Computed values

compound	symmetry	theory	result
K2ZnGeBr6	R3	r2SCAN+SOC	valence spin splitting 14 meV; conduction spin splitting 0.00 meV
Ca3Bi2	R-3c	r2SCAN+SOC	valence spin splitting 0.00 meV; valence spin splitting coefficient α 0.00 eV Å; conduction spin splitting 0.00 meV; conduction spin splitting coefficient α 0.00 eV Å
C22H34Cu2I2O4S4	C2/m	r2SCAN+SOC	valence spin splitting 0.00 meV; valence spin splitting coefficient α 0.00 eV Å; conduction spin splitting 0.00 meV; conduction spin splitting coefficient α 0.00 eV Å
Na2Ta2SeS3	P3m1	r2SCAN+SOC	valence spin splitting 0.00 meV; conduction spin splitting 27 meV
Ba4BiAsCl2	P2/m	r2SCAN+SOC	valence spin splitting 0.00 meV; valence spin splitting coefficient α 0.00 eV Å; conduction spin splitting 0.00 meV; conduction spin splitting coefficient α 0.00 eV Å
K3Sn5Cl3F10	Cmcm	r2SCAN+SOC	valence spin splitting 0.00 meV; valence spin splitting coefficient α 0.00 eV Å; conduction spin splitting 0.00 meV; conduction spin splitting coefficient α 0.00 eV Å
kalistrontite (K2Sr(SO4)2)	-	r2SCAN+SOC	valence spin splitting 0.00 meV; valence spin splitting coefficient α 0.00 eV Å; conduction spin splitting 0.00 meV; conduction spin splitting coefficient α 0.00 eV Å
As2S3	R-3m	r2SCAN+SOC	valence spin splitting 0.00 meV; valence spin splitting coefficient α 0.00 eV Å; conduction split off energy 0.25 eV; conduction spin splitting 0.00 meV; conduction spin splitting coefficient α 0.00 eV Å
Cs2S	P63/mmc	r2SCAN+SOC	valence spin splitting 0.00 meV; valence spin splitting coefficient α 0.00 eV Å; conduction spin splitting 0.00 meV; conduction spin splitting coefficient α 0.00 eV Å
Cs2Cu2Te3	P-1	r2SCAN+SOC	valence spin splitting 0.00 meV; valence spin splitting coefficient α 0.00 eV Å; conduction spin splitting 0.00 meV; conduction spin splitting coefficient α 0.00 eV Å
LiAgO	I4/mmm	r2SCAN+SOC	valence spin splitting 0.00 meV; valence spin splitting coefficient α 0.00 eV Å; conduction spin splitting 0.00 meV; conduction spin splitting coefficient α 0.00 eV Å
C12H11Br2HgN3O2	P-1	r2SCAN+SOC	valence spin splitting 0.00 meV; valence spin splitting coefficient α 0.00 eV Å; conduction spin splitting 0.00 meV; conduction spin splitting coefficient α 0.00 eV Å
Cs2Si(OH)6	R-3	r2SCAN+SOC	valence spin splitting 0.00 meV; valence spin splitting coefficient α 0.00 eV Å; conduction spin splitting 0.00 meV; conduction spin splitting coefficient α 0.00 eV Å
CsAlF4·2H2O	C2/c	r2SCAN+SOC	valence spin splitting 0.00 meV; valence spin splitting coefficient α 0.00 eV Å; conduction spin splitting 0.00 meV; conduction spin splitting coefficient α 0.00 eV Å
inverse spinel Zn2SnO4	Imma	r2SCAN+SOC	valence spin splitting 0.00 meV; valence spin splitting coefficient α 0.00 eV Å; conduction spin splitting 0.00 meV; conduction spin splitting coefficient α 0.00 eV Å
Cs2HfSeS2	Cmcm	r2SCAN+SOC	valence spin splitting 0.00 meV; valence spin splitting coefficient α 0.00 eV Å; conduction spin splitting 0.00 meV; conduction spin splitting coefficient α 0.00 eV Å
C18H24N2O4Pd	P-1	r2SCAN+SOC	valence spin splitting 0.00 meV; valence spin splitting coefficient α 0.00 eV Å; conduction spin splitting 0.00 meV; conduction spin splitting coefficient α 0.00 eV Å
Na2UO4	Pccn	r2SCAN+SOC	valence spin splitting 0.00 meV; valence spin splitting coefficient α 0.00 eV Å; conduction spin splitting 0.00 meV; conduction spin splitting coefficient α 0.00 eV Å
RaAl2Sb2O7	R32	r2SCAN+SOC	valence spin splitting 3 meV; valence spin splitting coefficient α 0.06 eV Å; conduction spin splitting 8 meV
SrBi2Ta2O9	Cmc21	r2SCAN+SOC	valence spin splitting 0.00 meV; conduction spin splitting 130 meV
NaTl2SbCl6	P21/c	r2SCAN+SOC	valence spin splitting 0.00 meV; valence spin splitting coefficient α 0.00 eV Å; conduction spin splitting 0.00 meV; conduction spin splitting coefficient α 0.00 eV Å
C3H5KO4	P21/c	r2SCAN+SOC	valence spin splitting 0.00 meV; valence spin splitting coefficient α 0.00 eV Å; conduction spin splitting 0.00 meV; conduction spin splitting coefficient α 0.00 eV Å
Nb2Co2AlSb	I-42d	r2SCAN+SOC	valence spin splitting 0.00 meV; conduction spin splitting 0.00 meV
Ba3Sc2O5Se	P4/mmm	r2SCAN+SOC	valence spin splitting 0.00 meV; valence spin splitting coefficient α 0.00 eV Å; conduction spin splitting 0.00 meV; conduction spin splitting coefficient α 0.00 eV Å
Cs3In3(PO4)4	C2/c	r2SCAN+SOC	valence spin splitting 0.00 meV; valence spin splitting coefficient α 0.00 eV Å; conduction spin splitting 0.00 meV; conduction spin splitting coefficient α 0.00 eV Å
Li2Ti2CoRhSn2	P-4m2	r2SCAN+SOC	valence spin splitting 0.00 meV; conduction spin splitting 0.00 meV
NaCuSnS3	P21/m	r2SCAN+SOC	valence spin splitting 0.00 meV; valence spin splitting coefficient α 0.00 eV Å; conduction spin splitting 0.00 meV; conduction spin splitting coefficient α 0.00 eV Å
BaMo2TeO9	P21	r2SCAN+SOC	valence spin splitting 6 meV; conduction spin splitting 21 meV; conduction spin splitting coefficient α 0.18 eV Å
Sr2HgF6	Immm	r2SCAN+SOC	valence spin splitting 0.00 meV; valence spin splitting coefficient α 0.00 eV Å; conduction spin splitting 0.00 meV; conduction spin splitting coefficient α 0.00 eV Å
Cu2SiO3	Imm2	r2SCAN+SOC	valence spin splitting 5 meV; valence spin splitting coefficient α 0.06 eV Å; conduction spin splitting 0.00 meV; conduction spin splitting coefficient α 0.06 eV Å
KNaCa2Br6	R3	r2SCAN+SOC	valence spin splitting 0.00 meV; conduction spin splitting 0.00 meV
C3H5ClCu2N4S	C2/c	r2SCAN+SOC	valence spin splitting 0.00 meV; valence spin splitting coefficient α 0.00 eV Å; conduction spin splitting 0.00 meV; conduction spin splitting coefficient α 0.00 eV Å